## cubic calcium fluoride, O in an interstitial position
r2SCAN results
remark: this charge state isn't settled
d_NN(O–F) at q = +2: 1.64 Å